| formula | symmetry | case | theory | result | experiment |
|---|---|---|---|---|---|
| zinc-blende BeSe | - | - | DSH+SOC | calculated minimum direct energy gap 5.816 eV | smallest direct gap = 5.5 eV (zincblende, direct gap at zone centre) |
| MgS | P4$_2$/mnm, no. 136 | +2% biaxial strain in the (110) plane | DSH | calculated minimum direct energy gap 5.284 eV | - |
| LaH$_2$I | P$\bar{3}$m1, no. 164 | +1.8% shear strain between [11-20] and [0001] | DD-r2SCANH | calculated minimum direct energy gap 4.085 eV | - |
| Ga$_5$B$_3$P$_8$ | R3m, no. 160 | on the lattice of Ga5B3As8 | r2SCAN | calculated minimum direct energy gap 0.886 eV | - |
| AuBiO$_4$ | I$\bar{4}$, no. 82 | - | HSE06 | calculated minimum direct energy gap 2.527 eV | - |
| NaSbSe$_2$ | R$\bar{3}$m, no. 166 | - | r2SCAN | calculated minimum direct energy gap 1.169 eV | NaSbSe2 (Fm-3m): band gap = 1.3 eV (298 K, approximate) |
| Rb$_2$KTcO$_4$ | I$\bar{4}$, no. 82 | at 7.5 GPa | HSE06 | calculated minimum direct energy gap 2.819 eV | - |
| Li3BiS4 | I-42m | - | evGW@r2SCAN | calculated minimum direct energy gap 3.124 eV | - |
| Rb$_4$Li$_2$BiSb | Amm2, no. 38 | - | HSE12 | calculated minimum direct energy gap 1.408 eV | - |
| TiMnRhSi | F$\bar{4}$3m, no. 216 | - | HSE06 | calculated minimum direct energy gap 1.784 eV; directionally averaged hole effective mass (harmonic mean) 0.401 m_e; modulus of rigidity (Hill average) 151.1 GPa; isotropic Young's modulus in the Voigt–Reuss–Hill (VRH) scheme 375.3 GPa; elastic stiffness c11 447.8 GPa; elastic stiffness c12 140.2 GPa | - |
| sodium tin tribromide (NaSnBr3) | Cmc21, orthorhombic | +1.5% biaxial strain in the (010) plane, other dimensions held | rVV10 | calculated minimum direct energy gap 2.378 eV | - |
| Zn$_6$Te$_5$S | Cm, no. 8 | +1% biaxial strain in the (001) plane | HSE06+D3(BJ) | calculated minimum direct energy gap 1.370 eV; total energy per atom referenced to zero strain 1.752 meV atom⁻¹; average in-plane stress (tensile positive) 1.088 GPa | - |
| Pb$_2$MgSnSe$_4$ | P2/m, no. 10 | +0.75% uniaxial strain along [010] | HISS | calculated minimum direct energy gap 0.279 eV | - |
| MgIn2SiN4 | I-42m | - | HSE06 | calculated minimum direct energy gap 2.596 eV | - |
| AuGaI$_4$ | I$\bar{4}$, no. 82 | - | HSE06 | calculated minimum direct energy gap 2.905 eV | - |
| K$_3$AuI$_2$ | I4/mmm, no. 139 | - | HSE06 | calculated minimum direct energy gap 3.611 eV; directionally averaged hole effective mass (harmonic mean) 4.590 m_e; modulus of rigidity (Hill average) 5.77 GPa; isotropic Young's modulus in the Voigt–Reuss–Hill (VRH) scheme 14.70 GPa; elastic stiffness c11 18.19 GPa; elastic stiffness c12 10.94 GPa | - |